Computed values

DFT-PBE gives the (111) Ir2P surface [Fm-3m] (9.7 Å film) (remark: doubtful: the k-mesh, or the interpolation on it, may be too coarse) a density of states N(E) averaged over approximately EF ± 0.2 eV of 0.341 states/eV per atom. DFT-PBE gives a (0001)-oriented slab of FeCo2 (about 12 Å thick ({111} on the underlying cubic axes), with Pd for the outermost Co) (remark: doubtful) a density of states N(E) averaged over approximately EF ± 0.2 eV of 0.843 states/eV per atom and a spin polarization near EF of -56.20 %.